Simulation summary

- C3H5NSe2 (space group P-1): rVV10 (remark: without LO-TO splitting) highest zone-center phonon frequency 3103 cm⁻¹
- Mn-Fe-Pd-Ni compound MnFePdNi5 (space group Amm2): v2-sregTM net magnetic moment 1.29 μB per atom